MgVO3 (111) (Cmcm) by the study of a molecule's splitting in DFT (r2SCAN, on a path from the gas that only a learned potential relaxed) (remark: on (111)) → Ea(H2O(g) dissociative adsorption, this run's XC functional) 0.00 eV